First-principles data

La$_3$Pd$_4$Zn$_7$ [C2/m, No. 12] was studied in r²SCAN, where its formation enthalpy equals -0.61 eV/atom.
Within HSE, Mg$_5$FeGeO$_8$ [Immm, No. 71] is found to have a formation enthalpy of -2.44 eV/atom.
Sr$_3$PtHf$_2$O$_9$ [P2$_1$/c, No. 14] was studied in r²SCAN, where its formation enthalpy equals -3.02 eV/atom.
Within r²SCAN, Cu$_{11}$Mg$_2$BeInSn$_5$Te$_{20}$ [I$\bar{4}$, No. 82] is found to have a formation enthalpy of -0.28 eV/atom.
K$_{47}$Mg$_8$Hg$_2$I$_{63}$ [Pmm2, No. 25] was studied in r²SCAN+rVV10, where its formation enthalpy equals -1.52 eV/atom.
Within r²SCAN, HfTi$_4$C$_4$As [P$\bar{6}$m2, No. 187] is found to have a formation enthalpy of -0.97 eV/atom.
tantalum oxyphosphate [Pnma, No. 62] was studied in r²SCAN, where its formation enthalpy equals -2.82 eV/atom.
Within r²SCAN+rVV10, RbSnGeSiP$_3$ [Pnma, No. 62] is found to have a formation enthalpy of -0.34 eV/atom.
Cd$_5$I$_8$ [P2/m, No. 10] was studied in r²SCAN+rVV10, where its formation enthalpy equals -0.59 eV/atom.
CuZnBeAlTe$_4$ [I$\bar{4}$, No. 82] was studied in r²SCAN, where its formation enthalpy equals -0.46 eV/atom.
Ti$_4$Hg$_2$C$_2$N [P$\bar{3}$m1, No. 164] was studied in r²SCAN, where its formation enthalpy equals -0.96 eV/atom.
Within r²SCAN, MgBeSi$_2$P$_4$ [I$\bar{4}$, No. 82] is found to have a formation enthalpy of -0.43 eV/atom.
Within r²SCAN+rVV10, molybdenum dinitride [R$\bar{3}$m, No. 166] is found to have a formation enthalpy of -0.22 eV/atom.
Y$_{10}$HfN$_{12}$ [I4mm, No. 107] was studied in r²SCAN, where its formation enthalpy equals -1.83 eV/atom.
Within r²SCAN, Nb$_8$N$_9$ [I$\bar{4}$m2, No. 119] is found to have a formation enthalpy of -1.26 eV/atom.
Within r²SCAN, D024 HfPt$_3$ [P6$_3$/mmc, No. 194] is found to have a formation enthalpy of -1.17 eV/atom. Experiment gives it a formation enthalpy of -1.33 eV/atom (298 K).